Within PBEsol+DMFT, a (110)-oriented WRuGe$_2$ surface (Fm$\bar{3}$m) (4.3 Å film) is found to have a long-time d-shell moment in the paramagnet (maximum over sites) of 0.108 μ_B, a largest instantaneous d-shell moment m$_{inst}$ of 1.558 μ_B and a quasiparticle mass enhancement factor m*/m$_b$ of 1.080.

MnPb2 (I4/mcm) was studied in PBEsol+DMFT (remark: not the ground state), where its long-time d-shell moment in the paramagnet (maximum over sites) equals 3.335 μ_B and its largest instantaneous d-shell moment m$_{inst}$ equals 3.515 μ_B.

Hf replacing Nb in Z phase (NbCrN) (1 in 8) was studied in PBEsol+DMFT, where its long-time d-shell moment in the paramagnet (maximum over sites) equals 0.132 μ_B and its largest instantaneous d-shell moment m$_{inst}$ equals 1.929 μ_B.

FeRhCu$_2$ (I$\bar{4}$m2) was studied in PBEsol+DMFT, where its long-time d-shell moment in the paramagnet (maximum over sites) equals 2.539 μ_B and its largest instantaneous d-shell moment m$_{inst}$ equals 2.757 μ_B.